Computed values

| compound | case | method | remark | E_b,n (classical, CC diagram, q = 0 before capture) [eV] | Marcus barrier for electron capture in charge state 0 [eV] |
|---|---|---|---|---|---|
| monoclinic HfO₂ | Be-on-Hf substitution (Be_Hf), net spin 0 μB at charge 0 and 1 μB at charge -1, in a metastable form at charge -1 | HSE06 | it has rearranged away from the named sites; the same atoms are lower as another defect; one charge is never the lowest (negative U); the carrier changes its orbital on the way; one vibration describes it poorly; from an extrapolated curve; such barriers missed their lab check, and real ones can be far lower | 0.02 | 0.01 |